Calculated properties

TiN(111), with a full layer of O in the places of the next N, and H on one O in three, carrying the product of Mo(CO)6 → Mo(CO)5* + CO, reaction Mo(CO)5* + H2 → Mo(CO)4(H2)* + CO, A = 0.93 nm² per cell | r2SCAN+rVV10 (remark: the precursor's own reaction is doubtful; the saddle may be that of another motion) | dTS(Mo–H) of the bond formed in the reaction 3.22 Å | Mo–C separation at the saddle point for the bond that breaks 3.80 Å | lower bound on the saddle-point imaginary frequency 78 cm^-1